PET-OMAD-S (machine-learned potential) gives the Ir-Rh-Zn-Al compound IrRhZnAl in P-43m, no. 215 a formation energy of -0.69 eV/atom.

HSE06+D3(BJ) gives C9H5N in P-1, no. 2 (at 0.5 GPa) (remark: doubtful: the cell isn't fully relaxed) a calculated energy band gap of 3.89 eV.

MACE-MPA-0 (machine-learned potential) gives the Pt-Li compound Pt8Li in I4/mmm, no. 139 a bulk modulus K of 219 GPa.

PET-OMat-S (machine-learned potential) predicts that the iron nickel silicide Fe2NiSi in P4/mmm, no. 123 (remark: without LO-TO splitting) has an ω_max(Γ) of 343 1/cm.